| Crystal | Space group | System | Theory | Remark | Result |
|---|---|---|---|---|---|
| gaseous InBr2I | - | name: dibromoiodoindium | binary-encounter-Bethe (BEB) theory on G0W0 levels//ωB97X-D3(BJ) | this method missed its lab check | maximum total EI cross section 17.5 Å² |
| gas-phase protolysis Rh(EtCp)(chd) + HCl → Rh(chd)Cl + EtCpH | - | EtCpH: 1-ethylcyclopentadiene, chd: 1,3-cyclohexadiene | transition-state theory with Eckart tunneling on PBE0-D3(BJ)//ωB97X-D3(BJ) | the same calculation in ωB97M-V missed its lab check on rates | log10(k∞/cm³ molecule⁻¹ s⁻¹) at 100 °C -24.4; log10(k∞/cm³ molecule⁻¹ s⁻¹) at 200 °C -22.1; log10(k∞/cm³ molecule⁻¹ s⁻¹) at 300 °C -20.6; log10(k∞/cm³ molecule⁻¹ s⁻¹) at 400 °C -19.5 |
| wurtzite AlN | P63mc | Li–C defect pair (Li(Al)–C(N)), charge -1, atom: Li with 3 N at 1.94 to 1.95 Å and 1 C at 2.49 Å, part of the defect | HSE06 ΔSCF on r²SCAN geometries | such values missed their lab check, which had only other elements | Li 1s XPS chemical shift vs. Li on the Al site (q = -2) 1.03 eV |
| cleavage of AlHI2* into AlHI* and I* on the Al/Cu-terminated (101) surface of θ-phase CuAl2 | - | - | r²SCAN+rVV10//rev-vdW-DF2 | the same calculation in rev-vdW-DF2 missed its lab check | transition-state energy relative to the adsorbed reactant 0.00 eV; TS energy vs. gas-phase reactant -2.02 eV |